First-principles data

the gas-phase dissociative ionization e⁻ + HfCl3(OSiH3) → HfCl2(OSiH3) + Cl⁺ + 2 e⁻
functional: ωB97M-V//ωB97X-D3(BJ)
remark: not checked against measurements
reaction threshold energy from thermochemistry at 0 K: 18.28 eV

OSG network (SiCOH) of composition Si32C16O48H32 whose bridging units are 25% CH2, reaction Si-C + NH3 → Si-NH2 + H-C of one molecule with one Si-C bond, at one 1.86 Å Si–C linkage selected for a low-energy saddle point, target Si bonded to 2 O and 2 C, leaving C to 2 H and 2 Si, with Si–C–X angles of 105°, 106° and 126°
functional: r2SCAN+rVV10
remark: this method missed its lab check on reaction energies; the glass is a bond-switching model
Gibbs energy of reaction ΔrG (25 °C, all partial pressures 1 bar): 0.10 eV
Gibbs energy of reaction ΔrG (400 °C, all partial pressures 1 bar): 0.69 eV
Gibbs energy of reaction ΔrG (900 °C, all partial pressures 1 bar): 1.42 eV

gaseous MoF3Cl, name: chlorotrifluoromolybdenum
functional: ωB97M-V without VV10//ωB97X-D3(BJ)
remark: not checked against measurements
mean electronic polarisability at zero frequency: 7.88 Å3

single Cu atom on freestanding InSe monolayer with one Se vacancy in the top Se layer, deposited from above, final relaxed position
functional: r2SCAN+rVV10
Bader partial charge of copper: 0.08 e
atomic moment of copper by Hirshfeld analysis: 0.07 μ_B
total magnetic moment: 1 μ_B
nearest-neighbor Cu–Se distance: 2.35 Å
nearest-neighbor Cu–In distance: 2.52 Å

gaseous TiHCl3, name: trichlorohydridotitanium
functional: ωB97X-D3(BJ)
q_Hirshfeld(Ti): 0.44 e
q_Hirshfeld(H): -0.09 e
Hirshfeld charge q(Cl) per atom: -0.12 e

SiC (P63mc), As substituting for Si at the C-core basal-plane 90° Shockley partial, 4H polytype, Burgers vector 1/3⟨1-100⟩, line along ⟨11-20⟩, glide plane (0001), core structure: glide set, with the double-period reconstruction, one defect per 12.3 Å of line
functional: HSE06 on r2SCAN geometries
remark: the same calculation in r2SCAN missed its lab check in Si
defect–dislocation interaction energy at defect charge q = +1, with attraction counted as positive: 0.28 eV

Hf0.5Zr0.5O2 (polar orthorhombic Pca2₁) doped with Cd on 9.38% of the cation sublattice and charge-balanced by vacancies on 4.69% of O sites, fully relaxed, one Zr15Hf14Cd3O61 special quasirandom structure (SQS), single-domain, x_1 along the long axis and x_3 along P, with P referenced to fluorite
functional: DFT-HSE06
remark: not checked against measurements; the polar phase is strongly distorted; a more distorted form of the stress-free polar phase is lower; functionals disagree widely
piezoelectric coefficient e33: -0.51 C/m2

amorphous Ta2O5 with 4.7 OH per nm², reaction O-H* + AlEt3 → O-AlEt2* + C2H6 (first ligand exchange), 1.27 nm² cell
functional: HSE06-D3(BJ)//r2SCAN+rVV10
remark: r2SCAN+rVV10 missed its lab check on barriers; one patch of a glass that a learned potential made
activation energy with respect to the adsorbed reactant: 0.45 eV
ΔE‡ measured from the infinitely separated reactants: -1.73 eV
energy barrier of the reverse surface reaction, from adsorbed products: 1.06 eV

cubic Y2O3 (Ia-3), interstitial K
functional: DD-RSH-CAM
remark: the carriers may be the host's own; a lower state may be missing; this method missed its lab check on levels
emission FWHM at 300 K for hole capture in charge state 0: 0.71 eV

Hf(NEtMe)4 adsorbed on bare α-Al2O3(0001), molecularly adsorbed at 0.73 per nm²
functional: r2SCAN+rVV10
remark: not checked against measurements
binding energy to the surface (negative if bound): -6.03 eV

GaP (F-43m), intrinsic-type stacking fault on the (111) plane, 2×10²⁰ e⁻/cm³ in the conduction band
functional: DFT-r2SCAN
remark: not checked against measurements
planar fault energy: 44.3 mJ/m²

cluster of 4 Ag atoms on a 1L h-BN sheet, no reaction with the surface
functional: rev-vdW-DF2
remark: the same calculation in r2SCAN+rVV10 missed its lab check
energy of the heaped or upright form less the flat-lying form: -0.15 eV

gas-phase reaction Si(CH2Ph)(NMe2)3 → Si(NMe2)3 + CH2Ph
functional: a collision-limit estimate on PBE0-D3(BJ)
remark: not checked against measurements
upper bound on log10(k∞/s⁻¹) at 200 °C: -14.3
upper bound on log10(k∞/s⁻¹) at 300 °C: -8.1
upper bound on log10(k∞/s⁻¹) at 400 °C: -3.8

bare Pt(111) surface, tetrakis(dimethylamido)hafnium adsorbed on a full inhibitor layer of ethanol (bound by EtOH → C2H5O* + ½ H2; 4.2 per nm²), less one molecule per cell,, 1.67 nm² supercell, gas pressure 10 Pa
functional: transition-state theory on rev-vdW-DF2//r2SCAN+rVV10
remark: not checked against measurements; with estimated vibrations
lg θeq for molecular adsorption at 250 °C, with no reactions considered: -7.7

gas-phase TS for protolytic formation of W(CH3O)F5 from WF6 and CH3OH with release of HF, S = 0 pathway
functional: ωB97X-D3(BJ)
forming H–F bond length: 1.06 Å
Mayer bond order of the developing hydrogen–fluorine bond: 0.62

Lu2CoGa8 (P4/mmm), r2SCAN structure
functional: LAK
areal ballistic conductance for transport normal to the (001) plane: 0.317 ×10¹⁵ S/m²
areal ballistic conductance for transport normal to the (100) plane: 0.567 ×10¹⁵ S/m²
areal ballistic conductance for transport normal to the (110) plane: 0.593 ×10¹⁵ S/m²
areal ballistic conductance for transport normal to the (101) plane: 0.548 ×10¹⁵ S/m²
areal ballistic conductance for transport normal to the (111) plane: 0.580 ×10¹⁵ S/m²

Mn at the (11-23)[1-100] symmetric tilt grain boundary in hcp Ru, substituting for Ru, 1.21 solute atoms per nm²
functional: PBEsol + Landauer transport
remark: the same calculation in r2SCAN missed its lab check on pure metals' clean boundaries; what a magnetic solute adds depends strongly on the functional; may not be converged
excess specific resistance relative to the clean boundary: 0.001 fΩ m²
AR: 0.649 fΩ m²
mean probability of electron backscattering at the interface: 52.9 %
conductance per area from the Landauer formula: 0.8151 ×10¹⁵ S/m²

H/Si(110) surface, H-covered everywhere but the reaction site, reaction GeH4(g) → GeH3* + H* (dissociative adsorption; GeH3 goes to the Si atom and H to the Ge atom) at two bonded surface atoms (bare Si and bare Ge), periodic surface cell, 1.25 nm²
functional: rev-vdW-DF2//r2SCAN+rVV10
remark: r2SCAN+rVV10 missed its lab check on barriers; a lower path may exist; one fragment hasn't reached its own site; other bonds change too
barrier for the reverse reaction: 0.90 eV

HfO2 with the antipolar Pbca structure, polar-phase (001) in-plane lattice, ε∥ = -1%, this phase in its lowest-energy epitaxial orientation
functional: r2SCAN+rVV10
remark: not checked against measurements
smallest of the three pseudocubic lattice parameters: 4.968 Å
middle pseudocubic lattice parameter: 5.070 Å
largest of the three pseudocubic cell lengths: 5.179 Å

gas-phase reaction Ga(nPr)3 → GaH(nPr)2 + propene
functional: ωB97M(2)//PBE0-D3(BJ)
remark: the same calculation in ωB97M-V missed its lab check
one-step enthalpy of the transition state relative to the reactants at 298 K: 136.1 kJ mol⁻¹

Ti(NH2)I3* → Ti(NH)I3* + H* on N/Ti-terminated TiN(100)
functional: r2SCAN+rVV10//rev-vdW-DF2
remark: this method puts whole depositions too far uphill
ΔE_rxn (species adsorbed separately): 0.58 eV

reaction MoF4Cl(g) → MoF4(g) + Cl(g)
functional: ωB97M-V//ωB97X-D3(BJ)
remark: not checked against measurements
bond dissociation energy D_0: 2.56 eV

SiH3N(CH3)2 adsorbed on Si-terminated C54-TiSi2(111)
functional: optB88-vdW//rev-vdW-DF2
remark: the same calculation in rev-vdW-DF2 missed its lab check on binding energies; some starts fell apart, so it may be short-lived
free energy of adsorption with harmonic vibrational contributions at 200 °C and 10 Pa: 0.42 eV
free energy of adsorption with harmonic vibrational contributions at 300 °C and 10 Pa: 0.70 eV
free energy of adsorption with harmonic vibrational contributions at 400 °C and 10 Pa: 0.98 eV

vapor-phase BH(NH3) splitting into neutral BH and NH3 fragments
functional: CCSD(T)//ωB97X-D3(BJ)
remark: not checked against measurements; a ground state's spin is unsure; spin-contaminated
bond dissociation energy D_0: 0.52 eV